Simulation summary

| Crystal | Space group | System | Method | Directionally averaged lattice thermal conductivity κL at 476 K from the r2SCAN phonon BTE [W/m·K] | Worst-direction phonon thermal conductivity kph at 476 K (Boltzmann transport, r2SCAN) [W/m·K] | κL anisotropy (max/min) at 476 K from the r²SCAN phonon BTE | r2SCAN Boltzmann-equation mean phonon linewidth relative to frequency at 476 K [%] | Relative coherence contribution to the lattice thermal conductivity at 476 K (BTE, r2SCAN) [%] |
|---|---|---|---|---|---|---|---|---|
| AlS | R3m, #160 | temperature: 476 | Boltzmann equation in r²SCAN+D4 | 23.44 | 1.41 | 24.51 | 1.04 | 0.28 |